compound & symmetry & system & theory & remark & result \\
\hline
NiK₃O₂ & P4₂/mnm & - & HSE06 hybrid DFT & - & calculated energy band gap 2.68 eV \\
Zn₅CdTe₆ & R3 & - & DD-PBE0 & - & calculated maximum gap around the Fermi energy 1.864 eV; calculated gap between the highest occupied and lowest unoccupied levels 1.864 eV \\
VInO₄ & Cmcm & - & HSE06 hybrid DFT & doubtful: it includes the strain energy of another functional's geometry & formation energy per atom -2.16 eV atom⁻¹ \\
NiSrGe₂ & R3̄m & (112̄0) surface plane, d_slab = 6.0 Å & HSE06 hybrid DFT & doubtful & D(E) averaged from about 0.2 eV below to about 0.2 eV above E_F 0.314 states/eV per atom \\
Al₂Ga₃InAs₂Sb₄ & P1 & - & DFT (PBEsol) & - & energy at which optical absorption first reaches 10 per micrometre 1.474 eV; reflectance (589 nm) 43.86 %; index of refraction at 589 nm 4.239; imaginary part of the refractive index at 589 nm 1.661; index of refraction at 193 nm 0.748; imaginary part of the refractive index at 193 nm 2.255 \\
Al₁₁MgN₈As₄ & Cm & near configuration & PBEsol+D3(BJ) & doubtful: it includes the strain energy of another functional's geometry & energy of the pair relative to the two isolated defects 0.566 eV \\
ZnFrI₃ & Cmc2₁ & (010) surface plane, d_slab = 14.7 Å & PET-MAD-S 1.6+D3(BJ) (machine-learned potential) & - & γ_surf 0.17 J m-2 \\
Sc2InN & Cmcm & (001) surface, 6.7 Å film & PET-OMAD-S (machine-learned potential) & - & γ_surf 1.09 J m-2 \\
Mg2Cd3ZnS6 & P3m1 & Ag substituting for Cd (site 1 of 3), 1 in 12 & HSE06 hybrid DFT & doubtful & total magnetization of the cell 0.000 μ_B; largest local magnetic moment (spin contribution) 0.000 μ_B \\
Al₃FeMn₂ & P4/mmm & - & SevenNet-0 (machine-learned potential) & - & formation energy per atom -0.32 eV atom⁻¹ \\
ScYTe₄ & C2/c & - & PET-MAD-S 1.6 (machine-learned potential) & - & v_t (polycrystal) 1.777 km s⁻¹; θ_D from the mean sound velocity 186.0 K \\
Sc₂S₃ & Fddd & (010) surface plane, d_slab = 10.3 Å & HSE06 hybrid DFT & - & mean NN distance 2.505 angstrom; film thickness measured between the outermost atomic centers 8.495 angstrom; smallest interatomic separation 2.469 angstrom \\
ordered Ga₀.₇₅Al₀.₂₅BN₂ & P3m1 & - & MACE-MPA-0 (machine-learned potential) & - & formation energy per atom -0.61 eV atom⁻¹ \\
C38-type AlMnGe & - & Mn-site Pd (Pd_Mn), substitution level 1/8 & DFT (PBEsol) & - & substitutional energy -0.27 eV \\
Ga₂AgSe₄ & I4̄ & - & DFT (PBEsol) & - & D(E) averaged from about 0.4 eV below to about 0.4 eV above E_F 0.625 states/eV per atom \\
GaNbMg₁₄ & P6̄m2 & neutral Mg vacancy (V_Mg) (next to 12 Mg), supercell size: 32 atoms & AM05 & doubtful: the average over energy may be far from the value at the Fermi level itself, and can even change the other way & D(E) averaged from about 0.4 eV below to about 0.4 eV above E_F 0.471 states/eV per atom \\
RuIr4 & R-3m & (10-11) surface, 9.3 Å film & optPBE-vdW & doubtful: it includes the strain energy of another functional's geometry & γ_surf 2.95 J m-2 \\
Te₂O₂SeS & Pm & - & r2SCAN meta-GGA & doubtful: it includes the strain energy of another functional's geometry & mixing energy relative to TeOSe and TeOS in the P21/m structure 2.626 meV/atom \\
Zn₄Ag & C2/m & (100) surface plane, d_slab = 11.8 Å & DFT-LDA & - & D(E) averaged from about 0.2 eV below to about 0.2 eV above E_F 0.279 states/eV per atom \\
NiCu₅Sb₂ & I4/mmm & - & DFT-LDA & doubtful: it includes the strain energy of another functional's geometry & mixing energy relative to Ni₃Sb and Cu₃Sb in the Pm3̄m structure 4.794 meV/atom \\
Rh₂Ti & - & slab model of the (010) surface, roughly 8 Å in thickness, outermost Rh sites occupied by Ni & r2SCAN meta-GGA & - & vacuum work function 4.11 eV \\
PdPt2Sb2 & R-3m & (10-11) surface, 10.3 Å film & r2SCAN meta-GGA & - & vacuum work function 4.82 eV \\
Zr2PdAl3 & R-3m & Ti substituting for Zr, 1 in 8 & optB88-vdW & doubtful: it includes the strain energy of another functional's geometry & substitutional energy 0.48 eV \\
MoCu₂Se₄ & I4̄2m & two-dimensional (2D) nanosheet, 3-layer & rVV10 & - & EA 4.48 eV \\